First-principles data

monoclinic Ru₄Ni₃(001) surface (C2/m, #12), thickness t = 22.8 Å
functional: r2SCAN
density of states within about 0.2 eV of the Fermi energy: 1.091 states/eV per atom

Au3Al2 (R-3m), (10-11) surface, 10.5 Å film
functional: LDA
density of states within about 0.2 eV of the Fermi energy: 0.366 states/eV per atom

cubic IrPtSi (F-43m, #216)
functional: r2SCAN
density of states within about 0.2 eV of the Fermi energy: 0.283 states/eV per atom
Fermi velocity averaged over the Fermi surface: 10.95 10⁵ m/s

orthorhombic Au₆Ag₅Cu(001) surface (Immm, #71), thickness t = 6.1 Å
functional: HSE12s
remark: doubtful
density of states within about 0.2 eV of the Fermi energy: 0.321 states/eV per atom